Crystal, Symmetry, Method, Result
Al2InZn2, I4/mmm, r2SCAN, mean Bader effective charge QB of Zn -0.93 e; mean Bader effective charge QB of In 0.35 e; mean Bader effective charge QB of Al 0.75 e
Pd8GeBi2, C2/m, r2SCAN, mean Bader effective charge QB of Pd -0.21 e; mean Bader effective charge QB of Ge 0.55 e; mean Bader effective charge QB of Bi 0.57 e
NiLa3GeS7, P1, r2SCAN, mean Bader effective charge QB of La 1.93 e; mean Bader effective charge QB of Ni 0.44 e; mean Bader effective charge QB of Ge 1.44 e; mean Bader effective charge QB of S -1.10 e
SnNi4As3, Imm2, r2SCAN, mean Bader effective charge QB of Ni 0.02 e; mean Bader effective charge QB of Sn 0.59 e; mean Bader effective charge QB of As -0.22 e